A neutral H interstitial in TaWN2 in Pmm2 (24-atom cell, from the pure elements) was studied in DFT-PBE, where its defect formation energy equals 1.52 eV.